Computed values

C20H12N2O4Pb (P-1) was studied in r2SCAN+rVV10, where its mean electron mass equals 4.10 m_e. Within r²SCAN, CuMnIn4S8 (R3m) is found to have a mean Bader charge (Cu) of 0.63 e, a mean Bader charge (Mn) of 1.34 e, a mean Bader charge (In) of 1.43 e and a mean Bader charge (S) of -0.96 e. AgGa12La4 (Im-3m) was studied in r²SCAN (remark: metallic, and in good metals electrons carry most of the heat), where its bulk over shear modulus equals 1.55, its longitudinal sound speed equals 4.35 km/s, its transverse sound speed equals 2.56 km/s, its mean sound speed equals 2.84 km/s, its Debye temperature equals 306 K and its minimum lattice thermal conductivity equals 0.69 W/(m K). Within r²SCAN, Hf2SnZr (P4/mmm) is found to have an electrons per atom (filled shells, Hf 5d) of 3.0, a band centre from the Fermi level (filled shells, Hf 5d) of -1.76 eV, an electrons per atom (filled shells, Zr 4d) of 3.2, a band centre from the Fermi level (filled shells, Zr 4d) of -1.69 eV, an electrons per atom (filled shells, Sn 5s) of 1.2 and a band centre from the Fermi level (filled shells, Sn 5s) of -8.45 eV. Within r2SCAN+rVV10, CNb2SSe (P3m1) (remark: metallic, and in good metals electrons carry most of the heat) is found to have a bulk over shear modulus of 1.53, a longitudinal sound speed of 4.73 km/s, a transverse sound speed of 2.79 km/s, a mean sound speed of 3.09 km/s, a Debye temperature of 360 K and a minimum lattice thermal conductivity of 0.88 W/(m K). Within r²SCAN, Cu4Ga3MgY2 (P-4m2) is found to have a states at the Fermi level per eV per atom of its element (Y 4d) of 1.05, a states at the Fermi level per eV per atom of its element (Cu 3d) of 0.13, a states at the Fermi level per eV per atom of its element (Ga 4s) of 0.035 and a states at the Fermi level per eV per atom of its element (Ga 4p) of 0.67. Within r²SCAN, the Mössbauer hyperfine parameters of 99Ru in 6H-perovskite Ba3O9Ru2Y is found to have an isomer shift against Ru metal (Ru) of -0.06 mm/s, a quadrupole coupling (Ru) of -0.74 mm/s, a field gradient Vzz (Ru) of -9.57 ×10²¹ V/m² and a field gradient's asymmetry (Ru) of 0.00. FrCdCmSe3 (Cmcm) was studied in HSE06, where its calculated band gap equals 2.88 eV. Al4NiTm (Cmcm) was studied in r²SCAN, where its absorption of a small sphere in water (400 to 700 nm) equals 11 μm²/μm³ and its absorption of a small sphere in water (700 to 1350 nm) equals 4.5 μm²/μm³. Ni2SbSc6 (Immm) was studied in r²SCAN, where its mean Bader basin volume (Sc) equals 15.4 Å³, its mean Bader basin volume (Ni) equals 26.3 Å³ and its mean Bader basin volume (Sb) equals 40.2 Å³. PRh2SiSr (I4mm) was studied in r²SCAN, where its energy of formation equals -1.01 eV/atom. Within r2SCAN+rVV10, AgI6NaPb2 (R3) is found to have an energy of formation of -0.75 eV/atom.